Computed values

crystal & space group & functional & result \\
\hline
In2PtPd3Te6 & P-3m1 & r2SCAN+rVV10 & bare conduction-electron plasma energy E_p 3.32 eV; minimum Drude plasma frequency over polarization directions 2.99 eV; position of the lowest plasmon resonance 16.37 eV; plasmonic FOM (−Re ε/Im ε) at 633 nm 0.34; total solar absorptance of an opaque surface 37 %; visible light transmission (VLT) through a 10 nm film 20 % \\
Y3Te4 & C2/m & r2SCAN+rVV10 & bare conduction-electron plasma energy E_p 3.15 eV; minimum Drude plasma frequency over polarization directions 2.77 eV; position of the lowest plasmon resonance 1.21 eV; width of the transparency window above the plasmon 0.84 eV; total solar absorptance of an opaque surface 69 %; visible light transmission (VLT) through a 10 nm film 63 % \\
HfTa5Mo6 & Immm & r2SCAN & bare conduction-electron plasma energy E_p 7.06 eV; minimum Drude plasma frequency over polarization directions 6.62 eV; position of the lowest plasmon resonance 14.77 eV; plasmonic FOM (−Re ε/Im ε) at 633 nm 0.17; total solar absorptance of an opaque surface 33 %; visible light transmission (VLT) through a 10 nm film 28 % \\
SnAgPd6 & P4/mmm & r2SCAN & bare conduction-electron plasma energy E_p 5.15 eV; minimum Drude plasma frequency over polarization directions 4.97 eV; plasmonic FOM (−Re ε/Im ε) at 633 nm 0.41; total solar absorptance of an opaque surface 34 %; visible light transmission (VLT) through a 10 nm film 26 %; hyperbolic bandwidth 0.00 eV \\